Simulation summary

| Crystal | Method | Free energy of grain boundary segregation [eV] | E_seg,min [eV] | Solute misfit volume [Å³] |
|---|---|---|---|---|
| Ba solute in Cu at 700 K | r²SCAN | -2.25 | -2.83 | 25.4 |
| F solute in Cu at 900 K | r²SCAN | -0.860 | -1.23 | 0.606 |